r2SCAN run on ordered In0.25Ga0.75 (P4mm, no. 99), cadmium substituting for indium, 1 in 8 (remark: doubtful: it relaxed to a cell whose proportions differ from the given one's by over 8%) finished: density of states within about 0.4 eV of the Fermi level = 0.396 states/eV per atom
LAK run on ordered YSe0.75S0.25 (Pm-3m, no. 221) (remark: doubtful: the average over energy may be far from the value at the Fermi level itself, and can even change the other way) finished: density of states within about 0.4 eV of the Fermi level = 0.486 states/eV per atom
HSE06 run on CoCuSn4 (P4/mmm), (101) surface, 10.8 Å film finished: density of states within about 0.2 eV of the Fermi level = 0.345 states/eV per atom
r2SCAN run on Cu2SiS2Se (Imm2), (010) surface, 22.0 Å film finished: computed band gap = 0.56 eV
r2SCAN+D3(BJ) run on aluminum monoselenide (P63mc, no. 186) finished: computed smallest direct gap = 2.714 eV
PBEsol run on MgCu2Zn6 (C2/m, no. 12) finished: lattice constant a = 8.073 Å, lattice constant b = 3.919 Å, lattice constant c = 8.030 Å, density = 7.306 g/cm³, mean distance to the nearest neighbour = 2.564 Å, β of the conventional cell = 103.4 °
AM05 run on Sr6Cd4GeP7 (Cm, no. 8), far pair finished: computed gap between filled and empty levels = 0.000 eV
r2SCAN+rVV10 run on (100) TaPt2Ni surface (Pmmn, no. 59), 4.4 Å film finished: surface energy = 2.51 J/m²
rVV10 run on GST124 (R3m, no. 160), copper substituting for germanium, 1 in 4 finished: substitution energy = 0.70 eV
HISS run on Co3NiP4 (Pm, no. 6) finished: density of states within about 0.4 eV of the Fermi level = 0.311 states/eV per atom
LDA run on AlB2-type vanadium diboride, lanthanum substituting for vanadium, 1 in 8 (remark: doubtful: it includes the strain energy of another functional's geometry) finished: substitution energy = 6.90 eV
r2SCAN run on (11-20) Pd3Ge4 surface (R-3m, no. 166), 3.9 Å film finished: mean distance to the nearest neighbour = 2.433 Å, distance between the film's outermost nuclei = 2.129 Å, shortest distance between two atoms = 2.412 Å
HSE06 run on InGaSb2 (Pm), Ge substituting for Sb (site 5 of 6), 1 in 12 finished: computed gap between filled and empty levels = 0.000 eV
PBEsol run on Ba4SbTe2Cl (I4/mmm, no. 139) (remark: doubtful) finished: electron effective mass = 0.36 electron masses
HISS run on copper(III) fluoride, 2D slab finished: ionization energy = 12.71 eV
HISS run on (010) zinc metatitanate surface (Cmc21, no. 36), 6.8 Å film finished: electron affinity = 3.18 eV
r2SCAN run on Mg4BiSbP2O12 (Amm2, no. 38) finished: volume = 12.1 Å³ per atom
r2SCAN run on InGa2AsSb2 (P3m1, no. 156), neutral arsenic-on-antimony antisite (next to 4 Ga), 24-atom cell finished: density of states within about 0.4 eV of the Fermi level = 0.067 states/eV per atom
HSE06 run on ordered Cd0.4Zn0.6S0.2Se0.8 (C2, no. 5) finished: lattice constant a = 12.99 Å, lattice constant b = 5.833 Å, lattice constant c = 9.153 Å
r2SCAN run on InS (Pnnm), Bi substituting for S, 1 in 16 (remark: doubtful) finished: substitution energy = 2.66 eV
r2SCAN run on Sr2Ag5Ga3 (P-4m2, no. 115), neutral vacant strontium site, 30-atom cell finished: density of states within about 0.4 eV of the Fermi level = 0.336 states/eV per atom
PBEsol run on (11-20) CoCuAl5 surface (R3m, no. 160), 5.6 Å film finished: computed band gap = 0.00 eV
PBEsol run on Ca2Zn2S3O (Pmm2, no. 25) finished: formation energy = -1.45 eV per atom
PBEsol run on BaBe2N2 (I4/mcm), neutral N vacancy, 30-atom cell, from the pure elements finished: formation energy = 4.11 eV